ferroelectric orthorhombic hafnium oxide, defect pair of a F dopant on an O site and a Sc dopant on a Hf site, charge -1, spin 1/2, on the O site with 3 Hf at a mean 2.10 Å, about C1 symmetry, nucleus: Hf with 7 O at 2.04 to 2.26 Å, 5.93 Å from the atom with the most spin by HSE06 (remark: this charge is never the stable one; the electron may be partly the host's own) → ∫(ρ↑ − ρ↓) dV over the atom's Voronoi cell 0.004 electrons, Nd↑ − Nd↓ in the atom's PAW sphere 0.003 electrons